Calculations on Ca on Al's site next to Ti on Al's site in wurtzite AlN (P63mc) (charge -1, spin 1/2, about Cs symmetry, nucleus: N with 3 Al at 1.86 to 1.87 Å and 1 Ti at 2.05 Å, 2.05 Å from the atom with the most spin) with HSE06 (remark: the sign means little, as η is near 1) yield a ¹⁴N nuclear quadrupole coupling constant of 0.37 MHz and an EFG asymmetry (Vxx − Vyy)/Vzz of 0.93.
With optB86b-vdW on r2SCAN geometries, we obtain for Sb migration by the vacancy mechanism in TaB2 (P6/mmm) (on Ta's site, paired with a vacancy of Ta) (remark: not checked against measurements) a solute–vacancy binding energy (positive = attractive) of 0.42 eV.
Calculations on the reaction Ga* + F* + HNMe2(g) → Ga(NMe2)* + HF(g) at a top Ga atom (originally bonded to 6 F) on GaF3(01-12) at its sixfold site (2.01 nm² cell) with HSE06-D3(BJ)//r2SCAN+rVV10 (remark: not checked against measurements; a state may be metastable) yield a ΔE of ligand uptake of 0.25 eV.
With HSE06 ΔSCF on r2SCAN geometries, we obtain for an In atom (with a share of the trapped electrons; neighbours O at 2.15, 2.17 and 2.41 Å; nearest metal Zn at 2.99 Å; 1.99 Å from the defect) at an O vacancy holding one H (charge -1; as H on metal; the missing O was bonded to 1 In and 3 Zn; nearest metals Zn at 1.7 Å, Zn at 1.9 Å, In at 2.0 Å, Zn at 2.1 Å and Zn at 3.3 Å) in amorphous In-Ga-Zn oxide (In:Ga:Zn = 3:1:2) (remark: not checked against measurements; a learned potential made the glass; it may ionize in a larger cell; metals trap two of the electrons, and in HSE06 such forms are almost never as stable as charge +1; without the cell's charged background, about 0.2 eV higher per unit of positive charge) an In 3d XPS binding energy shift vs. the mean over In atoms in the defect-free film of -0.80 eV.
With HSE06 on r2SCAN geometries, we obtain for an O atom (bonded to 3 Ga; 3.24 Å from the defect) at an O vacancy (charge +2; the missing O was bonded to 2 Ga and 1 Zn; nearest metals Zn at 1.9 Å, Ga at 2.5 Å, Ga at 2.8 Å, Ga at 2.8 Å and Ga at 3.2 Å) in a-GaZnO (Ga:Zn = 2:1) (remark: such values missed their lab check; a learned potential made the glass) a NQCC C_Q for ¹⁷O of 5.33 MHz.
Calculations on Au on Hf's site in HfZrO4 (Pc) (net spin 1 μB at charge 0 and 0 μB at charge -1) with DD-r2SCAN (remark: the host also self-traps holes; such values missed their lab check) yield a spectral width of the emission at T = 0 K (h⁺ capture, initial q = -1) of 0.47 eV.
Calculations on a surface In atom (bonded to 3 P, and to O of the adsorbate; 0.5 Å below the adsorbate-free surface's top heavy atom) beside intact adsorbed RuO4 on pristine InP(110) (surface concentration Γ = 0.68 nm⁻²) with r2SCAN ΔSCF on r2SCAN+rVV10 geometries (remark: its lab check passed, but had no case like this; partly dissociated, with a bond stretched by over 18%; at best metastable, as a reacted form is lower) yield a ΔBE(In 3d5/2) vs. the substrate peak of 0.21 eV, an In 3d5/2 initial-state shift vs. the substrate line of 0.07 eV and a final-state (screening) contribution to the In 3d5/2 binding energy shift from the substrate line of 0.14 eV.
Calculations on one impact of a neutral 15 eV Ar atom on initially bare W(110), after adding 14.2 O per nm² (incident along the normal, aimed at a point 0.1 Å from the highest atom, which is O, on a line that passes 0.11 Å from O 1.2 Å above the top and 1.60 Å from W at the top, slab at 0 K, at the moment of the greatest force on the projectile) with PBEsol on r2SCAN geometries (remark: not checked against measurements; one trajectory, not a mean) yield an E_pot relative to the resting slab plus the isolated projectile of 7.11 eV.
Calculations on NH2NH adsorbed on Ir(111) precovered with 1.9 (Cp) per nm² (1.61 nm² cell) with rev-vdW-DF2 (remark: this method missed its lab check on clean surfaces; the layer has a lower arrangement that the search missed) yield an energy of formation from NH3(g) and H2(g) of 0.80 eV.
With ωB97M-V/SMD//B3LYP-D4 with 12 explicit outer waters and a learned potential's vibrations, we obtain for the aqueous conversion of [Y(C5H7O2)(OH)(H2O)5]⁺ (square antiprismatic, singlet, ligand bound by 2 carbonyl O) to [Y(C5H7O2)(OH)(H2O)4]⁺ (pentagonal bipyramidal, singlet, ligand bound by 2 carbonyl O) (balanced by liquid water; ligand, in any protonation state: acetylacetonate) (remark: not checked against measurements; unsure by about 10 kJ/mol) a standard Gibbs energy change (ΔG°, 25 °C) of 15.0 kJ/mol.
With HSE06 on r2SCAN geometries, we obtain for an O atom (neighbours In at 2.06 Å (which has 5 O), In at 2.06 Å (5 O), In at 2.11 Å (6 O); 2.77 Å from the defect) at an O vacancy (charge 0; the missing O was bonded to 3 In and 1 Ga; nearest metals Ga at 1.5 Å, In at 2.0 Å, In at 2.4 Å, In at 2.5 Å and Ga at 3.5 Å) in a-InGaO (In:Ga = 1:1) (remark: such values missed their lab check; a learned potential made the glass) a NQCC C_Q for ¹⁷O of 6.20 MHz and an electric-field-gradient (EFG) asymmetry η of 0.26.
With HSE06 on r2SCAN geometries, we obtain for an O atom (bonded to 2 In and 2 Zn; to 2 In and 1 Zn without the defect; 3.90 Å from the defect) at an O vacancy holding two H (charge 0; as two H on metals; the missing O was bonded to 2 In and 1 Zn; nearest metals Zn at 1.8 Å, In at 1.9 Å, In at 2.4 Å, In at 3.1 Å and Zn at 3.6 Å) in a-InZnO (In:Zn = 1:2) (remark: such values missed their lab check; a learned potential made the glass) a NQCC C_Q for ¹⁷O of 3.02 MHz.